Computed values

r2SCAN gives orthorhombic Th2SiN4 (space group Fddd, no. 70) an electronic part of the relative permittivity (ε_el) of 6.94, a minimum optical phonon frequency at q = 0 of 62 cm^-1, an ω_max(Γ) with LO–TO splitting of 818 cm^-1 and a mean polar phonon frequency of 176 cm^-1.
r2SCAN predicts that monoclinic PdV2O6 (space group P2/m, no. 10) (remark: without LO-TO splitting) has a highest phonon wavenumber at q = 0 (without LO–TO splitting) of 1019 cm^-1.